DFT results

1. Nb₂LiNaN₄ in P2/m: MACE-MPA-0 (machine-learned potential) NaNbN₂–LiNbN₂ mixing energy (R3̄m endmembers as reference) 21.82 meV per atom